- amorphous 1:3:2 indium-gallium-zinc oxide, O atom (bonded to 1 In, 1 Ga and 1 Zn; 2.83 Å from the defect) at an O vacancy holding one H (charge -1; as H on metal; the missing O was bonded to 3 Ga; nearest metals Ga at 1.4 Å, In at 2.1 Å, Zn at 2.4 Å, Ga at 3.3 Å and Ga at 3.4 Å): HSE06 on r²SCAN geometries (remark: such values missed their lab check; a learned potential made the glass; metals trap two of the electrons, and in HSE06 such forms are almost never as stable as charge +1) NQCC C_Q for ¹⁷O 5.04 MHz
- bare monoclinic HfO2(-111), O atom (in ClMoO2; bonded to Mo, and to Hf of the surface; O-Mo 1.76 Å, O-surface Hf 2.29 Å) of the adsorbed product of the step MoO2Cl2 → MoO2Cl* + Cl*, coverage 0.76 per nm²: r²SCAN+rVV10 (remark: the product may have lower forms) perpendicular height above the outermost heavy atom of the adsorbate-free substrate 0.7 angstrom
- aqueous-phase Ge–Ge cleavage reaction of GeH2(OH)-GeH3 (a cluster model for Ge) with HF, 3 added explicit waters, c(etchant) = 1 mol/L, along the associative path: ωB97M-V/SMD//B3LYP-D4 (remark: this method missed its lab check; no saddle was found, so a constrained structure stands in for it; in ωB97M-V/SMD it lies below a neighboring minimum, so is no barrier from that side) Gibbs energy change from the separated reactants to transition state 2 (Ge–Ge bond scission) at 25 °C 139.7 kJ mol⁻¹
- lanthanum disilicide [I41/amd, #141], La self-interstitial: DFT (PBEsol) (remark: the same calculation in r2SCAN missed its lab check on diffusion in compounds; its lowest form is La on Si's site plus Si interstitial; a lower path may exist) saddle-point energy relative to the unreconstructed defect, along c 0.57 eV
- gas-phase reaction In(NEtMe) → InH + MeN=CHMe: transition-state theory on PBE0-D3(BJ) (remark: not checked against measurements; the saddle lies below the separated products) log10 k_uni (s⁻¹) in the high-pressure limit at 200 °C 0.2, log10 k_uni (s⁻¹) in the high-pressure limit at 300 °C 2.6, log10 k_uni (s⁻¹) in the high-pressure limit at 400 °C 4.3
- clean cobalt (0001) surface, reaction HfCp(NMe2)3 → C11H22HfN3* + H* (by C-H scission; HfCp(NMe2)3 = (cyclopentadienyl)tris(dimethylamido)hafnium), A = 0.84 nm², P = 10 Pa: transition-state theory on r²SCAN+rVV10 (remark: this method missed its lab check on sticking probabilities; assumes that the H is carried off; crowded by its periodic images) base-10 logarithm of the per-site net rate in s⁻¹ at 150 °C, assuming no competing reactions 4.1, base-10 logarithm of the per-site net rate in s⁻¹ at 250 °C, assuming no competing reactions 4.1, base-10 logarithm of the per-site net rate in s⁻¹ at 350 °C, assuming no competing reactions 4.0, base-10 logarithm of the per-site net rate in s⁻¹ at 450 °C, assuming no competing reactions 4.0
- gas-phase dissociation ZnH(NMe2) → ZnH + NMe2: PBE0-D3(BJ)//ωB97X-D3(BJ) (remark: not checked against measurements) 0 K bond dissociation energy 2.79 eV
- bare Rh(111), C atom (bonded to O and Co; one of 2 alike) of intact adsorbed dicobalt hexacarbonyl tert-butylacetylene, coverage 1.01 per nm²: r²SCAN ΔSCF on r²SCAN+rVV10 geometries (remark: its lab check passed, but had no case like this; at best metastable, as a reacted form is lower) C 1s BE (vs. EF, one-point calibration to experiment) 286.29 eV